With PBEsol ΔSCF on r²SCAN+rVV10 geometries, we obtain for an F atom (in C4F5; bonded to C; F-C 1.36 Å) of reacted octafluorocyclobutane (split into C4F5 (on N and Si) and 3 × F (on Si)) on pristine β-Si$_{3}$N$_{4}$(0001) (0.67 nm⁻² coverage) (remark: not checked against measurements; the surface is metastable, as it has a lower form; other products may be lower) a F 1s XPS chemical shift referenced to the F atom bonded to C in the free C$_{4}$F$_{8}$ molecule of -2.48 eV. Calculations on Si(CH$_{3}$)$_{2}$(CHCH$_{2}$)* dissociating to Si(CH$_{3}$)(CHCH$_{2}$)* + CH$_{3}$* on Al/Cu-terminated θ-CuAl$_{2}$ (101) with RPBE//rev-vdW-DF2 yield an energy barrier for the surface reaction from the adsorbed initial state of 0.98 eV. Calculations on the reaction Rh(cod)(Cp)* → Rh(Cp)* + cod* on Rh(211) precovered with 1.1 (Cp) per nm² (1.78 nm² cell, cod: 1,5-cyclooctadiene) with rev-vdW-DF2 (remark: this method missed its lab check on clean surfaces' barriers; DFT didn't follow the whole path; the clean surface's value is doubtful) yield a transition-state destabilization relative to the clean surface, both energies referenced to the gas (positive = less stable) of 0.67 eV. Calculations on RbNbO$_{3}$ in its perovskite form (stress-free, space group Amm2, pseudocubic axes a ≤ b ≤ c) with PBEsol on r²SCAN+rVV10 geometries (remark: not checked against measurements; the perovskite cell is probably only metastable; one mode may be slightly unstable) yield a mean Born effective charge Z*$_{aa}$ of O of -3.28 e, an average Born effective charge of O along the b axis of -2.65 e and an average Born effective charge of O along the c axis of -2.65 e. With optB88-vdW//rev-vdW-DF2, we obtain for the reaction Si$_{2}$H$_{6}$* + Br* -> SiH$_{3}$SiH$_{2}$* + HBr* on silicon-terminated Mo$_{3}$Si(110) precovered with 7.4 Br/nm² (simulation cell of 1.35 nm² in the surface plane) (remark: the same calculation in rev-vdW-DF2 missed its lab check on clean surfaces' barriers; the layer rearranges into a higher form than its reference, and a lower one may exist; an adsorbed state may be short-lived; the barrier may be too low, as DFT didn't follow the whole path) a reverse activation barrier from the separately adsorbed products of 1.09 eV. With r2SCAN, we obtain for Al$_\text{i}$ in ordered Mg$_{0.5}$Zn$_{0.5}$O (Pmc2$_{1}$) (chemically ordered alloy) a nearest-neighbour Al–O distance, charge state +3 of 1.76 Å and a nearest-neighbour Al–O distance, charge state +1 of 1.81 Å. With r2SCAN, we obtain for BeO (P6$_{3}$mc) (WZ, (10-10)[-12-10] shear loading, other σ$_{ij}$ = 0) a stored elastic energy under 21% shear deformation of 136.9 meV per atom, a stored elastic energy under 24.5% shear deformation of 178.2 meV per atom, a stored elastic energy under 28% shear deformation of 221.2 meV per atom, a stored elastic energy under 31.5% shear deformation of 264.8 meV per atom and a stored elastic energy under 35% shear deformation of 307.5 meV per atom. Calculations on a bilayer of MoSSe (S-Mo-Se from the bottom) on MoSSe (Se-Mo-S from the bottom) midway between AbA BcB and AbA CaC stacking (at +4% biaxial strain, sites lettered from the bottom, anions in capitals) with rev-vdW-DF2 (remark: not checked against measurements; sensitive to the choice of valence shells) yield an energy measured from that of the AbA BcB registry of 19.93 meV per unit cell and a spacing of the atomic planes bounding the van der Waals gap of 3.037 Å. With optB86b-vdW on r²SCAN geometries, we obtain for Nb$_\text{Si}$ in ZrSi$_{2}$ (Cmcm) (most favorable crystallographically distinct site, rich conditions limited only by the pure elements or spontaneous vacancies, no other intermetallics or compounds included) (remark: not checked against measurements) a heat of solution of bulk niobium at the Zr-rich limit of 0.47 eV and a heat of solution of bulk niobium at the Si-rich limit of 1.47 eV. Calculations on an isolated rhenium adatom at an A step on Re(0001) with transition-state theory on r²SCAN+rVV10 (remark: this method missed its lab check on barriers; the prefactor is assumed, and may be tenfold off) yield a frequency per pathway of exchange descent at the step edge at 100 °C of 110 s⁻¹. Calculations on the O$_\text{As}$–Si$_\text{Al}$ center in AlAs (most favourable atomic arrangement for each defect charge) with HSE06 (remark: the pair may not be bound; not checked against measurements) yield a lowest of the three principal elastic dipole components, charge +2, Fermi level pinned to the VBM (positive = lattice dilation) of -11.0 eV, a middle eigenvalue of the elastic dipole tensor, charge state +2, E$_{F}$ at the valence band maximum (positive for lattice expansion) of 0.2 eV and a P$_{1}$ in the +2 charge state for E$_{F}$ = E$_{v}$ (elastic dipole principal values ordered P$_{1}$ ≥ P$_{2}$ ≥ P$_{3}$, positive for dilatation of the crystal) of 1.0 eV. Calculations on an O atom (neighbours Ga at 1.83 Å (which has 4 O), Ga at 1.85 Å (4 O), In at 2.24 Å (5 O); 2.34 Å from the defect) at an O vacancy (charge +2; the missing O was bonded to 2 Ga and 1 Zn; nearest metals Ga at 2.1 Å, Ga at 2.4 Å, Ga at 2.8 Å, Ga at 3.0 Å and Zn at 3.2 Å) in amorphous 1:4:1 indium-gallium-zinc oxide (spectral broadening 1 eV, measured ZnO peak used as the energy calibration standard) with r²SCAN with a full core hole (remark: not checked against measurements; a learned potential made the glass) yield an absolute height of the 1st of 2 peaks in the oxygen K-edge absorption spectrum of 1.05 Mb and an absolute height of the 2nd of 2 peaks in the oxygen K-edge absorption spectrum of 0.93 Mb. With HSE06, we obtain for the Si$_\text{Hf}$–W$_\text{Hf}$ center in ordered Hf$_{0.5}$Zr$_{0.5}$O$_{2}$ (Pc) (polar orthorhombic phase, Hf and Zr in alternate (001) planes, charge +1, spin 1/2, about C1 symmetry, nucleus: Si with 4 O at 1.64 to 1.69 Å, part of the defect, 4.15 Å from the atom with the most spin) a local spin population from Voronoi analysis of 0.000 electrons. Calculations on the reaction O-H* + Al(iBu)3 → O-Al(iBu)2* + isobutane (first ligand exchange) on α-cristobalite SiO$_{2}$(101) surface with 4.9 single silanol groups/nm² (periodic cell with a 1.63 nm² cross section) with transition-state theory on HSE06-D3(BJ)//r²SCAN+rVV10 (remark: r2SCAN+rVV10 missed its lab check on barriers) yield a common logarithm of the rate coefficient in s⁻¹ for reaction from the adsorbed state at T = 100 °C of 7.0, a common logarithm of the rate coefficient in s⁻¹ for reaction from the adsorbed state at T = 200 °C of 8.2, a common logarithm of the rate coefficient in s⁻¹ for reaction from the adsorbed state at T = 300 °C of 9.1 and a common logarithm of the rate coefficient in s⁻¹ for reaction from the adsorbed state at T = 400 °C of 9.6. Calculations on Cu$_\text{Al}$ in ordered In$_{0.5}$Al$_{0.5}$P (P-4m2) with r²SCAN with HSE06 band edges (remark: this method missed its lab check) yield a lower limit of the stable charge states of -2 e. With RPBE//rev-vdW-DF2, we obtain for CH$_{3}$CH(CH$_{3}$)OH* → CH$_{3}$C(CH$_{3}$)OH* + H* on Ir(111) precovered with 7.8 CO/nm² (simulation cell of 1.03 nm² in the surface plane) (remark: the barrier may be too high, as the path starts above the reactants' lowest state; the layer rearranges into a higher form than its reference, and a lower one may exist; the barrier may be too low, as DFT didn't follow the whole path; any barrier to entering the layer is left out) a transition-state level on the energy profile, with the gas-phase reactant as zero of 1.79 eV. Calculations on an O dangling bond (one Hf back-bond) near the a-HfO$_{2}$/1L-WS$_{2}$ interface (1.4 Å into the amorphous HfO2 from interface 1, total charge 0, reaction: O-H → bare O + H on a nearby anion) with r²SCAN+rVV10 + transition-state theory with a kT/h prefactor (remark: one path at one site in one model; not checked against measurements) yield a log10 of the ZPE-corrected forward rate constant in s⁻¹ at 125 °C of 4.9 and a log10 of the ZPE-corrected forward rate constant in s⁻¹ at 400 °C of 8.4. With PBEsol, we obtain for the Be$_\text{B}$–N$_\text{B}$ center in hexagonal BN (experimental lattice parameters, charge state 0, Cs symmetry) a mean separation of the defect's nitrogen atom from 2 neighbouring nitrogen atoms of 1.360 Å. With r²SCAN on r²SCAN+rVV10 geometries, we obtain for a Si atom (in ClH2Si; bonded to 2 H and Cl, and to O of the surface) of reacted SiH2Cl2 (split into ClH2Si (on Cu and O) and Cl (on Cu)) on clean Cu$_{2}$O(111) surface (0.81 nm⁻² coverage) (remark: another termination may be more stable; the surface is metastable, as it has a lower form; includes a rearrangement of the slab; other products may be lower) a Si Bader charge (ground state) of 2.79 e. Calculations on one impact of a neutral 25 eV Xe atom on Mo(110), with half a layer of O in threefold hollows (2×1) (incident along the normal, on a line that passes 0.97 Å from Mo 0.1 Å below the top and 1.70 Å from Mo at the top, slab at 0 K, depths below the host's highest atom, negative above it) with r²SCAN molecular dynamics (remark: one trajectory, not a mean) yield a potential energy change at 61.2 fs of 10.92 eV, a potential energy change at 103.1 fs of 14.38 eV, a potential energy change at 187.1 fs of 15.33 eV, a potential energy change at 268.1 fs of 6.85 eV, a potential energy change at 340.1 fs of 8.23 eV and a potential energy change at 412.1 fs of 8.48 eV. Calculations on interstitial zinc diffusion in TiSi$_{2}$ (Cmcm) (setting with a shortest and b longest) with r2SCAN yield a transition-state zinc magnetic moment of 0 μ_B, a defect relaxation volume in the saddle-point configuration of 24.3 Å³, a closest Zn-Si contact in the saddle-point configuration of 2.42 Å and a closest Zn-Ti contact in the saddle-point configuration of 2.70 Å. With r2SCAN, we obtain for a Ga atom (bonded to 4 O; 3.51 Å from the defect) at an O vacancy holding two H (charge 0; as two H on metals; the missing O was bonded to 2 Ga and 2 Zn; nearest metals Zn at 1.7 Å, Ga at 2.0 Å, Ga at 2.2 Å, Zn at 2.4 Å and Zn at 3.5 Å) in a-GaZnO (Ga:Zn = 2:1) (remark: such values missed their lab check; a learned potential made the glass) a ⁷¹Ga quadrupolar coupling constant C_Q of -12.0 MHz and a η$_{Q}$ of 0.69. With r²SCAN+rVV10, we obtain for tungsten (100) surface, bare before adsorption, with 15.0 × 10¹⁴ F atoms/cm² adsorbed (lateral cell area of 0.80 nm²) (remark: r2SCAN+rVV10's magnetism here may be an artefact) a n$_{bb}$,broken per simulation cell of 0. Calculations on the reaction Al(C2H5)* → Al* + C2H5* on Al-terminated D023-ZrAl3(110) with RPBE//rev-vdW-DF2 yield an energy barrier for the surface reaction from the adsorbed initial state of 0.90 eV.